DFT results

a-InGaO (In:Ga = 1:5), O atom (bonded to 3 Ga; 3.22 Å from the defect) at an O vacancy (charge +2; the missing O was bonded to 1 In and 2 Ga; nearest metals Ga at 2.4 Å, Ga at 2.6 Å, In at 2.6 Å, In at 3.0 Å and Ga at 3.1 Å)
functional: HSE06 on r2SCAN geometries
remark: such values missed their lab check; a learned potential made the glass; includes a lasting rearrangement of the glass
quadrupole coupling C_Q of ¹⁷O: 5.70 MHz